First-principles data

orthorhombic SrCa$_{3}$Te$_{2}$S$_{2}$ [Cmmm], (001)-plane biaxial strain: -1.5% / WC / calculated smallest direct gap: 1.645 eV
monoclinic Li$_{3}$AgGe$_{2}$O$_{6}$ [P2$_{1}$] / HSE / calculated smallest direct gap: 3.070 eV